DFT results

amorphous In-Ga-Zn oxide (In:Ga:Zn = 1:3:2), O atom (neighbours Ga at 1.96 Å (which has 5 O), Zn at 1.97 Å (4 O), Zn at 1.98 Å (5 O), Zn at 2.06 Å (4 O); 3.55 Å from the defect) at an O vacancy (charge 0; the missing O was bonded to 1 In, 1 Ga and 2 Zn; nearest metals Ga at 1.4 Å, Zn at 1.4 Å, In at 2.5 Å, Zn at 2.7 Å and Zn at 3.4 Å), 1 eV broadening, energy scale calibrated to ZnO's measured peak by LAK with a full core hole on r2SCAN geometries (remark: such values missed their lab check; a learned potential made the glass) -> rising-edge energy at 0.25 Mb in the O K-edge absorption spectrum 532.11 eV, centre of gravity of the oxygen K-edge X-ray absorption spectrum over 528–548 eV 538.92 eV, O K-edge XANES peak energy (peak 1 of 2) 535.2 eV, O K-edge NEXAFS peak energy (2nd peak out of 2) 540.3 eV